Computed values

| Compound | Symmetry | System | Functional | Remark | Height of the highest saddle point above the substitutional configuration of the diffusing atom [eV] |
|---|---|---|---|---|---|
| Ti | P63/mmc | Ru migration by the interstitial mechanism | RPBE on r2SCAN geometries | the same calculation in r2SCAN missed its lab check | 1.66 |
| Zr | P6₃/mmc | palladium diffusing interstitially | PBEsol on r2SCAN geometries | the same calculation in r2SCAN missed its lab check | 1.63 |